Computed values

compound	space group	method	result
(0001) hexagonal K₃Ta₃O₆(BO₃)₂ surface	P6̄2m	r2SCAN meta-GGA	ionization energy 5.8 eV
monoclinic OsVTe₃	P2₁/m	r2SCAN+rVV10	shear modulus 22 GPa; Young's modulus 54 GPa